Q: What does DFT (PBE) give for the Ti3CN2 (10-10) surface (P-3m1, #164) (5.2 Å film)?
A: The work function φ is 3.81 eV.

Q: What does rVV10 give for the (010) surface of Zr4CN3 (C2/m) (8.1 Å film)?
A: The work function φ is 3.25 eV.

Task: estimate the DFT (PBEsol) result for the copper (001) surface (14.3 Å film).
Answer: mean nearest-neighbour distance 2.512 angstrom, film thickness t from the outermost nuclear positions 12.44 angstrom and minimum interatomic distance 2.494 angstrom

Q: What does DFT (PBE) give for a substitutional Sb impurity at the Sn site (Sb_Sn) (14-fold site) in Ni4AgCuSn2 (P4/mmm, #123) (25% Sb)?
A: The electronic density of states near the Fermi level (within about 0.4 eV) is 0.586 states/eV per atom.

Q: What does DFT-LDA give for WTiS2Se2 (Cm, #8)?
A: The electronic density of states near the Fermi level (within about 0.2 eV) is 0.451 states/eV per atom.

Task: estimate the DFT (PBE) result for N substituting for O (site 2 of 5) in La5YO9 (R3) (1 in 18).
Answer: total spin moment ms of the cell 1 μB and max. atomic spin moment ms 0.434 μB

Task: estimate the DFT (PBE) result for the (11-20) surface of K4NaCl5 (R-3m) (6.6 Å film).
Answer: γ_surf 0.26 J/m²

Task: estimate the HSE06 hybrid DFT result for ordered RuGe0.25Si0.75 (R3, #146).
Answer: computed widest band gap in the vicinity of the Fermi level 0.839 eV and computed E_LUMO − E_HOMO 0.839 eV

Task: estimate the DFT (PBEsol) result for a neutral In vacancy (10-fold site) in KCo2In9 (P6/mmm) (24-atom cell, from the pure elements) (remark: doubtful: it includes the strain energy of another functional's geometry).
Answer: formation energy 1.42 eV

Task: estimate the HSE06@PBE result for the ordered Sn0.5Ge0.5Te (010) surface (Cm, #8) (8.6 Å film).
Answer: VBM depth below vacuum 4.92 eV

Q: What does PBE+D3(BJ) give for ordered NbW0.5Mo0.5S4 (P3m1, #156)?
A: The lattice constant a is 3.224 angstrom and the c is 23.94 angstrom.

Task: estimate the r2SCAN+D3(BJ) result for a neutral Au monovacancy (V_Au) in Cs4Au6S5 (P31m, #157) (30-atom cell).
Answer: total spin moment ms of the cell 1 μB and max. atomic spin moment ms 0.179 μB